Calculated properties

Formula; Case; Functional; Remark; Result
the reaction CH3OH* → CH2OH* + H* on Ir(111) precovered with 1.9 acac per nm²; 1.61 nm² cell, acac: acetylacetonate; harmonic transition-state theory on r2SCAN+rVV10//rev-vdW-DF2; the same calculation in rev-vdW-DF2 missed its lab check on clean surfaces' barriers; "lg(k_fwd/s⁻¹) at 200 °C 7.0; lg(k_fwd/s⁻¹) at 300 °C 8.1; lg(k_fwd/s⁻¹) at 400 °C 8.9; base-10 logarithm of the per-site reverse rate constant in s⁻¹ at 300 °C and unit coverages 6.2"
the reaction Al(CH3)2Cl2* → Al(CH3)Cl2* + CH3* on Al/Cu-terminated θ-CuAl2(101); -; harmonic transition-state theory on optB88-vdW//rev-vdW-DF2; "the same calculation in rev-vdW-DF2 missed its lab check on barriers; DFT didn't follow the whole path"; "lg(k_fwd/s⁻¹) at 200 °C 4.0; lg(k_fwd/s⁻¹) at 300 °C 5.4; lg(k_fwd/s⁻¹) at 400 °C 6.4; base-10 logarithm of the per-site reverse rate constant in s⁻¹ at 300 °C and unit coverages 2.7"
Langmuir–Hinshelwood step MoO2F2* + Zn* → MoO2F* + ZnF* on the (110) surface of Mo precovered with 14.3 Zn per nm²; 1.12 nm² cell; harmonic transition-state theory on optB88-vdW//rev-vdW-DF2; "the same calculation in rev-vdW-DF2 missed its lab check on clean surfaces' barriers; the barrier may be too low, as DFT didn't follow the whole path; only an estimate, as no saddle converged; may be too fast, as any rise to the separated fragments isn't counted"; "lg(k_f/s⁻¹) at 200 °C, site-normalised, unit coverages 9.0; lg(k_f/s⁻¹) at 300 °C, site-normalised, unit coverages 9.6; lg(k_f/s⁻¹) at 400 °C, site-normalised, unit coverages 10.0"
reaction Al(N(CH3)2)2(acac)* → Al(N(CH3)2)2* + acac* on Al-terminated NiAl(100); acac: acetylacetonate; harmonic transition-state theory on optB88-vdW//rev-vdW-DF2; "the same calculation in rev-vdW-DF2 missed its lab check on barriers; DFT didn't follow the whole path"; "lg(k_fwd/s⁻¹) at 200 °C 1.9; lg(k_fwd/s⁻¹) at 300 °C 3.9; lg(k_fwd/s⁻¹) at 400 °C 5.3; base-10 logarithm of the per-site reverse rate constant in s⁻¹ at 300 °C and unit coverages 3.6; log₁₀ of the surface reaction probability per collision from the gas phase at 300 °C 0.0"
reaction Rh(CH2CHCHCH2)(Cp)* → Rh(Cp)* + CH2CHCHCH2* on Rh(211) precovered with 7.3 CO per nm²; 1.78 nm² cell; harmonic transition-state theory on optB88-vdW//rev-vdW-DF2; "the same calculation in rev-vdW-DF2 missed its lab check on clean surfaces' barriers; the saddle has no imaginary mode on a rigid slab; a lower path may have been missed; may be too fast, as any rise to the separated fragments isn't counted"; "lg(k_fwd/s⁻¹) at 200 °C 10.4; lg(k_fwd/s⁻¹) at 300 °C 10.7; lg(k_fwd/s⁻¹) at 400 °C 10.9; log10 of the probability of reaction per impinging gas molecule at 300 °C, provided the layer does not block it 0.0"
the reaction Zn(C2H5)2* → Zn(C2H5)* + C2H5* on Ru(0001) precovered with 15.7 Zn per nm²; 1.02 nm² cell; harmonic transition-state theory on RPBE//rev-vdW-DF2; "may be too fast, as any rise to the separated fragments isn't counted; the reactant is unbound in this method, so this means little"; "lg(k_fwd/s⁻¹) at 200 °C 8.8; lg(k_fwd/s⁻¹) at 300 °C 9.4; lg(k_fwd/s⁻¹) at 400 °C 9.7"
surface reaction AlH(CH3)_ads → Al(CH3)_ads + H_ads on RuAl(110), Al/Ru termination; -; harmonic transition-state theory on optB88-vdW//rev-vdW-DF2; the same calculation in rev-vdW-DF2 missed its lab check on barriers; "lg(k_fwd/s⁻¹) at 200 °C 11.9; lg(k_fwd/s⁻¹) at 300 °C 12.2; lg(k_fwd/s⁻¹) at 400 °C 12.4"